We ran DFT-PBEsol on randomly placed interstitial H atoms in Al$_3$Sc (space group Pm$\bar{3}$m) (2.9 defects per 100 lattice sites, starting position selected by DFT screening) (remark: the interstitials may not be on their most stable site) and found that its smallest nearest-neighbour separation between hydrogen atoms is 2.47 Å, its d$_{min}$(H–Sc) is 2.03 Å, its d$_{min}$(H–Al) is 1.84 Å, its smallest nearest-neighbour separation between scandium atoms is 3.95 Å, its d$_{min}$(Sc–Al) is 2.75 Å and its smallest nearest-neighbour separation between aluminum atoms is 2.77 Å. We ran DFT-PBEsol on randomly placed interstitial H atoms in NiSi$_2$ (space group Fm$\bar{3}$m) (2.9 defects per 100 lattice sites) and found that its smallest nearest-neighbour separation between hydrogen atoms is 3.82 Å, its d$_{min}$(H–Ni) is 2.69 Å, its d$_{min}$(H–Si) is 2.12 Å, its smallest nearest-neighbour separation between nickel atoms is 3.73 Å, its d$_{min}$(Ni–Si) is 2.29 Å and its smallest nearest-neighbour separation between silicon atoms is 2.57 Å. We ran DFT-PBEsol on randomly placed interstitial H atoms in RhAl (space group Pm-3m) (6.1 per 100 lattice sites) and found that its smallest nearest-neighbour separation between hydrogen atoms is 1.98 Å, its d$_{min}$(H–Al) is 2.01 Å, its d$_{min}$(H–Rh) is 1.64 Å, its smallest nearest-neighbour separation between aluminum atoms is 2.87 Å, its d$_{min}$(Al–Rh) is 2.45 Å and its smallest nearest-neighbour separation between rhodium atoms is 2.84 Å. We ran DFT-PBEsol on randomly placed interstitial H atoms in CoSi (space group P2$_1$3) (6.2 defects per 100 lattice sites) and found that its smallest nearest-neighbour separation between hydrogen atoms is 2.85 Å, its d$_{min}$(H–Co) is 1.64 Å, its d$_{min}$(H–Si) is 2.05 Å, its smallest nearest-neighbour separation between cobalt atoms is 2.68 Å, its d$_{min}$(Co–Si) is 2.27 Å and its smallest nearest-neighbour separation between silicon atoms is 2.58 Å. We ran DFT-PBEsol on randomly placed interstitial H atoms in Ti (space group P63/mmc) (12.0 per 100 lattice sites) and found that its smallest nearest-neighbour separation between hydrogen atoms is 2.30 Å, its d$_{min}$(H–Ti) is 1.97 Å and its smallest nearest-neighbour separation between titanium atoms is 2.71 Å. When randomly placed H atoms on C sites in WC (space group P$\bar{6}$m2) (24% of C sites, equivalent to 11.8 per 100 total lattice sites) is calculated with DFT-PBEsol (remark: not fully relaxed), the smallest nearest-neighbour separation between hydrogen atoms is 1.92 Å, the d$_{min}$(H–C) is 2.16 Å, the d$_{min}$(H–W) is 1.79 Å, the smallest nearest-neighbour separation between carbon atoms is 2.76 Å, the d$_{min}$(C–W) is 2.10 Å and the smallest nearest-neighbour separation between tungsten atoms is 2.60 Å.